DFT results

PBEsol predicts that TaPd (space group P4/nmm) has an elastic stiffness coefficient c$_{13}$ of 178.0 GPa, an elastic stiffness coefficient c$_{33}$ of 313.3 GPa, an elastic stiffness coefficient c$_{44}$ of 122.4 GPa and a Voigt-Reuss-Hill Poisson ratio ν$_{VRH}$ of 0.360.

PBEsol gives AlInN$_{7}$Sc$_{5}$ (space group R3m) an elastic stiffness coefficient c$_{13}$ of 100.9 GPa, an elastic stiffness coefficient c$_{33}$ of 430.8 GPa, an elastic stiffness coefficient c$_{44}$ of 125.0 GPa, a Voigt-Reuss-Hill Poisson ratio ν$_{VRH}$ of 0.231, a longitudinal sound velocity v$_{l}$ (polycrystalline) of 8.908 km s⁻¹ and a transverse sound velocity v$_{t}$ of the polycrystalline aggregate of 5.270 km s⁻¹.

PBEsol predicts that NbPtRu$_{2}$ (space group P4/mmm) has an elastic stiffness coefficient c$_{13}$ of 228.4 GPa, an elastic stiffness coefficient c$_{33}$ of 434.9 GPa, an elastic stiffness coefficient c$_{44}$ of 227.4 GPa, a Drude plasma energy ħω_p averaged over directions of 6.021 eV, a bare in-plane plasma frequency ω$_{p}$,ab of 6.262 eV and a ħω_p,c of 5.508 eV.

PBEsol gives Cu$_{2}$RhSc (space group I4/mmm) an elastic stiffness coefficient c$_{13}$ of 115.7 GPa, an elastic stiffness coefficient c$_{33}$ of 211.4 GPa, an elastic stiffness coefficient c$_{44}$ of 89.21 GPa, a Drude plasma energy ħω_p averaged over directions of 3.931 eV, a bare in-plane plasma frequency ω$_{p}$,ab of 3.639 eV and a ħω_p,c of 4.457 eV.